Simulation summary

| Formula | Case | Functional | Resistivity ρ at 300 K [μΩ-cm] |
|---|---|---|---|
| CsCl-type AgSc | +1% [001] uniaxial strain | GGA-PBEsol | 22 |